According to r²SCAN-D4/SMD//B3LYP-D4 with 12 explicit outer waters, the aqueous half-reaction [MoO3F2(H2O)]²⁻ + e⁻ ⇌ [MoO2F2(OH)2]³⁻ (remark: the method's mean absolute error on like measurements is 0.30 V) has a standard reduction potential vs. SHE of -1.27 V.

At the DFT (LDA) level, a rutile TiO₂ supercell (8 formula units) containing 1 oxygen vacancy and 2 La substituting for Ti ((110) film, 0% biaxial misfit strain, most stable of the configurations tested, P1 phase, ideal rutile frame with a ≤ b, mechanically clamped single domain at 0 K) (remark: the same calculation in r2SCAN+rVV10 missed its lab check; the rutile cell is partly reconstructed; for one orientation of the dopants; undoped rutile TiO2 comes out much too soft) shows a lowest principal static dielectric constant of 13.3, an intermediate principal value of the static permittivity tensor of 25.2 and a static relative permittivity ε_r (maximum principal value) of 30.1.

At the PBEsol Born charges level, the cell's unreacted O-H bonds (5, held in place) around the step O-H* + Si(nPr)Cl3 → O-Si(nPr)Cl2* + HCl on α-cristobalite SiO₂(101) surface with 4.9 single silanol groups per nm² (1.6 nm² supercell) (remark: not checked against measurements; rough, from few k-points) shows a total IR int. of their str. modes (before step, out-of-plane E-field) of 34 km/mol.

According to RPBE ΔSCF on r²SCAN+rVV10 geometries, a surface Ti atom (bonded to 2 H and 8 Si, and to C of the adsorbate; level with the adsorbate-free surface's top heavy atom) beside intact adsorbed Pt(MeCp)Me3 on pristine C54 TiSi₂(001) (coverage 0.64 × 10¹⁴ cm⁻²) (remark: its lab check passed, but had no case like this; the thin slab distorts; the surface is metastable, as it has a lower form; partly dissociated, with a bond stretched by over 18%; its calibration, in a metal, may not carry over; at best metastable, as a reacted form is lower) has a Ti 2p3/2 binding energy (referenced to the Fermi level, calibrated to one measured line) of 454.01 eV.

At the harmonic transition-state theory on r²SCAN+rVV10//rev-vdW-DF2 level, Rh(C₂H₄)F₅* → RhF₅* + C₂H₄* on Rh(111) (remark: the same calculation in rev-vdW-DF2 missed its lab check on barriers; the energy of spin polarization is rev-vdW-DF2's; the slab's lower magnetic state isn't used) shows a log10(k_f/s⁻¹) at 200 °C of -0.7, a log10(k_f/s⁻¹) at 300 °C of 2.0, a log10(k_f/s⁻¹) at 400 °C of 3.9 and a log10 of the backward rate constant in site⁻¹ s⁻¹ at 300 °C and unit coverages of -4.7.

At the DFT-r2SCAN level, an O atom (bonded to 2 Ga and 1 Zn at 1.86 to 2.02 Å) in amorphous oxide with a metal composition of In:Ga:Zn = 2:2:1 (pristine structure from quench run 5) (remark: such values missed their lab check; a learned potential made the glass) shows a ¹⁷O C_Q of 3.51 MHz and a quadrupolar asymmetry of 0.52.

At the DFT (LDA) level, cation-codoped polar orthorhombic HfO₂ containing In (3.12% of cation sites) and Nb (3.12% of cation sites) (zero pressure, one Hf₃₀InNbO₆₄ SQS) (remark: not checked against measurements) shows an a lattice parameter of 5.183 Å, a unit-cell edge b of 4.976 Å and a lattice constant c of 4.999 Å.

According to r²SCAN+rVV10, the tetragonal polymorph of Hf₀.₅Zr₀.₅O₂ (P42/nmc) with 3.12% of its cation sites taken by Sc and 3.12% by Ta (zero pressure, one Hf₁₅Zr₁₅ScTaO₆₄ SQS) (remark: this method missed its lab check; functionals disagree widely) has an average low-frequency dielectric constant at constant strain of 98.4, a lowest principal clamped static permittivity ε^S of 17.9, an intermediate principal static dielectric constant at constant strain of 107.6 and a greatest principal value of the static relative permittivity tensor at zero strain change of 169.8.

At the rev-vdW-DF2 on r²SCAN+rVV10 geometries level, one CO molecule in SiCO glass without hydrogen (carbon content 9 at.%, represented by Si₄₂C₁₀O₆₄) (remark: not checked against measurements; the glass is a bond-switching model; for the intact gas, which may also react with the glass) shows an E(host + gas) − E(host) − E(free gas) at the most stable site (median of 5 cells) of -0.33 eV.

According to r²SCAN+rVV10, the reaction N(g) → N(surface) on N/Al(110) with 13.3 N atoms nm⁻² adsorbed on the originally clean surface (surface unit cell of 0.90 nm²) (remark: this method missed its lab check; a rebuilt layer, which a real surface needn't reach) has a mean reaction energy between zero coverage and this coverage of -7.14 eV.

According to DFT-r2SCAN, an interstitial Li impurity in hydrogenated silicon carbonitride dielectric (amorphous SiCN:H, [H] = 21 at.%) (q = +1, mean over supercells) (remark: the glass is a bond-switching model; the guest binds to a flaw of the glass in some cells) has a Q_Bader(Li) at the initial minimum of the migration path of 0.89 e, a total spin moment at the initial state (IS) of the hop of 0 μB, a nearest-neighbor distance of Li in the initial state of migration of 1.94 Å and an E_strain of the glass (initial state of migration) of -0.04 eV.

According to a collision-limit estimate on r²SCAN-D4//PBE0-D3(BJ), the gas-phase reaction WF2Cl4 → WF2Cl3 + Cl (remark: not checked against measurements) has a log10 k_∞ (s⁻¹), upper bound, 200 °C of -11.9, a log10 k_∞ (s⁻¹), upper bound, 300 °C of -6.7 and a log10 k_∞ (s⁻¹), upper bound, 400 °C of -3.1.

According to B3LYP-D4/C-PCM, aqueous-phase silicon–oxygen bond scission by OH⁻ in silicon oxynitride modeled as the SiF₃-OSi(NH₂)₃ cluster (associative pathway, 3 additional explicit waters, etchant concentration 1 mol/L) (remark: this method missed its lab check) has a ΔG at 25 °C from the lower to the upper of the two points defining the ωB97M-V barrier of 61.8 kJ/mol.

According to ωB97M-V//ωB97X-D3(BJ), gaseous BaBr⁻ (anion of: barium monobromide) has a ground state multiplicity M of 1.

At the r²SCAN-D4//ωB97X-D3(BJ) level, the gas-phase protolysis SiH3N(CH3)2 + HCOOH → SiH2(N(CH3)2)(OCHO) + H2 shows an enthalpy of reaction at 298 K of -103.0 kJ/mol.

At the ωB97M-V//ωB97X-D3(BJ) level, the gas-phase ion-pair formation e⁻ + MoMe(CO) → Mo(CO)⁺ + CH3⁻ + e⁻ (remark: not checked against measurements) shows a 0 K thermochemical threshold energy of 8.79 eV.

At the rev-vdW-DF2//r²SCAN+rVV10 level, the reaction [C5H7O2]* + Hf(NEtMe)4 → NEtMe* + [C5H7O2]Hf(NEtMe)3* (Hf(NEtMe)4 = tetrakis(ethylmethylamido)hafnium) at a full inhibitor layer of acetylacetone (enol) (bound by Hacac + OH* → C5H7O2* + H2O; 3.3 per nm²), less one molecule per cell, on a-HfO₂ with an OH site density of 6.7 sites/nm² (1.19 nm² surface unit cell) (remark: not checked against measurements; one patch of a glass that a learned potential made; other bonds change too) shows a ΔE_rxn (separated reactants → adsorbed products) of 0.28 eV.

At the optB88-vdW//r²SCAN+rVV10 level, the reaction APTES → C9H22NO3Si* + H* (by N-H scission; APTES = (3-aminopropyl)triethoxysilane) on a-Al₂O₃ with an OH site density of 7.2 sites/nm² (1.11 nm² surface unit cell) (remark: r2SCAN+rVV10 missed its lab check on barriers; crowded by its periodic images; one patch of a glass that a learned potential made; the slab has a lower form) shows an activation energy from the adsorbed state of 1.52 eV and an apparent activation energy relative to the separated reactants of -0.97 eV.

At the optB88-vdW//rev-vdW-DF2 level, MoHOF3 adsorbed on Mo(110) (remark: the same calculation in rev-vdW-DF2 missed its lab check; some starts fell apart, so it may be short-lived) shows an E_form using solid Mo and HF, H₂O and H₂ gases as references of -4.58 eV.

At the ωB97M-V//ωB97X-D3(BJ) level, the CHClI + H⁺ dissociation channel of isolated CH₂ClI⁺ (remark: not checked against measurements) shows a 0 K dissociation energy of 7.86 eV.

According to rev-vdW-DF2, CoH* + H* → Co* + H₂* on Co(0001) (remark: this method missed its lab check; probably too high; only an estimate, as no saddle converged) has an activation energy relative to the separately adsorbed reactants of 0.89 eV.

According to PBE0-D3(BJ)/SMD//B3LYP-D4 with no outer waters, the aqueous conversion of [Ru(C6H5O)(H2O)5]²⁺ (octahedral, doublet, ligand bound by 1 phenolic O) to [Ru(C6H6O)(OH)(H2O)4]²⁺ (octahedral, doublet, ligand bound by 1 phenolic OH) (balanced by liquid water; ligand, in any protonation state: phenolate) (remark: not checked against measurements) has a ΔG°(25 °C) of 34.9 kJ/mol.

According to TASK on r²SCAN geometries, Cd-doped ZnO (P63mc, 2.78% of Zn sites substituted, 1.2×10²¹ cm⁻³) (periodic dopants in charge state q = 0, undoped lattice parameters from r2SCAN, w/o SOC) (remark: not checked against measurements) has a number of itinerant carriers in the host bands per dopant of 0.00.

According to DFT-r2SCAN, an O atom (neighbours Zn at 1.97 Å (which has 4 O), Zn at 1.98 Å (4 O), In at 2.14 Å (5 O), In at 2.22 Å (5 O); 2.64 Å from the defect) at interstitial H (charge 0; as H on metal; nearest metals Zn at 1.7 Å, In at 2.4 Å, Zn at 3.0 Å, In at 3.2 Å and Zn at 3.2 Å) in amorphous oxide with a metal composition of In:Ga:Zn = 4:2:3 (remark: a learned potential made the glass; the structure isn't a minimum in HSE06; this form is never the stable one in HSE06) has an oxygen-17 isotropic hyperfine coupling (HFC) of -20.2 MHz, a ¹⁷O hyperfine coupling A_xx (smallest-magnitude principal value) of -7.7 MHz, a ¹⁷O hyperfine tensor eigenvalue of second-largest magnitude of -7.9 MHz and a largest-magnitude principal value of the ¹⁷O hyperfine tensor of -45.0 MHz.